DFT results

W$_{4}$S$_{3}$Se$_{5}$ [P3m1], (0001)-plane biaxial strain: -2.4% by PET-OMAD-S+D3(BJ) (machine-learned potential) → wavenumber of the lowest-lying optical phonon at the Brillouin zone centre (negative if imaginary) 21.08 1/cm
SnInAu$_{2}$ [R3m] by TM (remark: doubtful) → average Fermi velocity 10.59 10⁵ m/s